CCSD(T) with measured sublimation enthalpies predicts that the reaction RuCp2(g) + 20 O3(g) → Ru(s) + 10 CO2(g) + 5 H2(g) + 20 O2(g) has a reaction enthalpy at 298 K of -72.90 eV. r²SCAN predicts that oxygen vacancy in low-density amorphous InGaZnO4 (4.75 g/cm³) (168-atom sample no. 4) (remark: a learned potential made the glass; not checked against measurements) has an average energy across every O site after local relaxation only, relative to the most stable form found, +2 charge state of 1.71 eV and a standard deviation of the energy among all O sites at charge state +2 after local relaxation only of 0.75 eV. B3LYP-D4/C-PCM predicts that the acid hydrolysis reaction of Si(OH)3-OTi(OH)3 with H3O⁺ (aqueous Si–O cleavage, Ti silicate cluster model) (3 further explicit waters, etchant at 1 mol/L, associative path) (remark: this method missed its lab check; the metal has fewer neighbors than in many solids, so may react far more easily than its film; the metal may hold too few waters; forms with a further bridge, which can be much lower, were left out) has a Gibbs free energy rise ΔG (25 °C, between the two barrier-defining points of ωB97M-V) of 58.4 kJ/mol. HSE06 predicts that C on the O site in hafnium dioxide (space group No. 29) (in its lowest form at each charge) (remark: the supercell may bias an open shell's anisotropy; it may have changed its form; not checked against measurements) has a strain-induced shift in formation energy under -2% in-plane biaxial strain on (001), q = -1, EF = E_VBM of 181 meV. r²SCAN gives interstitial O in amorphous In-Ga-Zn oxide (In:Ga:Zn = 3:1:2) (at a site where it rests at charge 0 as a peroxide ion, with O bonded to In at 2.15 Å, In at 2.17 Å, and O bonded to Zn at 2.00 Å, In at 2.26 Å) (remark: a learned potential made the glass; not checked against measurements, and a related check on crystals missed; the RPA puts such levels lower in energy; one site in one model) a (0/-2) transition level below the conduction band of 0.67 eV. PBEsol gives Sn_3 adsorbed on pristine β-Mo2N(001) (lowest flat-lying form) a shortest intracluster Sn–Sn distance of 3.09 angstrom, a closest contact with a surface N atom of 2.37 angstrom, a cluster charge by Bader (QTAIM) partitioning of -0.03 e, a Σm_Hirshfeld over the cluster atoms (spin only) of 0.0 Bohr magnetons and an adhesion energy relative to the free cluster frozen in its supported geometry (positive = bound) of 8.29 eV. rev-vdW-DF2 gives SiH3SiH2 on the (111) surface of molybdenum (remark: this method missed its lab check; some starts fell apart, so it may be short-lived) a formation energy w.r.t. SiH4(g) + H2(g) of -2.92 eV. r2SCAN on r2SCAN+rVV10 geometries predicts that intact adsorbed NbCl5 on α-cristobalite SiO2(101) surface with 4.9 single silanol groups per nm² (coverage 0.61 per nm²) has an adsorbate-induced VL shift vs. the surface before adsorption of 0.16 eV. LAK on r2SCAN geometries gives a Zn atom (bonded to 5 O; 3.76 Å from the defect) at interstitial H (charge -1; as a hydroxyl; nearest metals Zn at 2.1 Å, In at 2.4 Å, Zn at 2.5 Å, Zn at 2.6 Å and Zn at 2.9 Å) in In-Ga-Zn oxide (amorphous, 5:1:6 metal atomic ratio) (remark: such values missed their lab check; a learned potential made the glass; the structure isn't a minimum in HSE06; it may ionize in a larger cell; metals trap two of the electrons, and in HSE06 such forms are almost never as stable as charge +1; includes a lasting rearrangement of the glass) a ⁶⁷Zn NQCC (C_Q) of 18.0 MHz. LAK on r2SCAN geometries gives an O atom (bonded to 1 In and 2 Ga; 2.65 Å from the defect) at an O vacancy holding two H (charge +2; as one H on metal and a hydroxyl; the missing O was bonded to 3 Ga; nearest metals Ga at 1.8 Å, Ga at 2.4 Å, Ga at 2.8 Å, Ga at 2.9 Å and Ga at 3.1 Å) in amorphous In-Ga-Zn oxide (In:Ga:Zn = 1:4:1) (remark: such values missed their lab check; a learned potential made the glass) a C_Q(¹⁷O) of 4.97 MHz. HSE06-D3(BJ)//r2SCAN+rVV10 predicts that trichloro(cyclopentadienyl)hafnium adsorbed on amorphous Si3N4 with 4.3 NH2 and 4.3 NH per nm² (1.16 nm² cell) (remark: not checked against measurements; one patch of a glass that a learned potential made; the slab has a lower form) has an energy change on adsorption of the intact molecule (negative if bound) of -1.71 eV. optB88-vdW//r2SCAN+rVV10 predicts that the reaction O-H* + Si2H6 → O-SiH2(SiH3)* + H2 on amorphous Al2O3 surface bearing 7.2 OH groups per nm² (1.11 nm² cell) (remark: r2SCAN+rVV10 missed its lab check on barriers; includes a surface proton's move; one patch of a glass that a learned potential made; the slab has a lower form) has an Ea from the adsorbed state of 1.06 eV. HSE06 on r2SCAN+rVV10 geometries predicts that a free-standing (011) film of 8 cation layers cut from polar orthorhombic (Pca21) ZrO2 (polar axis c, at -3% biaxial strain, bare, faces named by its polarization as cut) (remark: not checked against measurements; the film left that phase as it relaxed, and what it became depends on the search; the k-mesh can miss a band edge) has an ionisation energy EI on the P+ side of 6.65 eV, an ionization energy (IE) at the face with negative polarization charge of 6.63 eV, an E_vac − E_CBM at the positive polar face of 1.68 eV, a depth of the conduction band minimum below the vacuum level of the negative polar face of 1.66 eV and a computed energy band gap (counting any surface states) of 5.0 eV. r2SCAN+rVV10 predicts that a surface Cu atom (bonded to H and 9 Cu; level with the adsorbate-free surface's top heavy atom; one of 3 alike) beside reacted SiH3Cl (split into ClH2Si (on Cu) and H (on Cu)) on uncovered (111) face of copper (coverage 1.14 per nm²) (remark: other products may be lower) has a d_Cu-H of 1.73 angstrom, a shortest Cu-Cu bond distance of 2.49 angstrom and a longest Cu–Cu bond length of 2.56 angstrom. DD-RSH-CAM predicts that Sb on the Al site in CuAu-I AlAs2Ga (an ordered alloy) has a zero-phonon line energy E_ZPL for capture of an electron by the defect with charge +2 of 1.04 eV, a Franck-Condon shift dFC for capture of an electron by a center of charge +2 of 0.22 eV, an avg. phonon energy (e⁻ capture at q = +2) of 28 meV, a Huang–Rhys factor (lower bound) for electron capture in the +2 charge state of 7.7, a classical electron capture barrier for charge state +2 of 0.79 eV and a peak emission energy Eem for electron capture at charge +2 (if radiative) of 0.83 eV. ωB97M-V//ωB97X-D3(BJ) gives gaseous (CH2SiH2)3 (name: 1,3,5-trisilacyclohexane) an energy change of the cation on relaxation from the neutral geometry of -0.84 eV.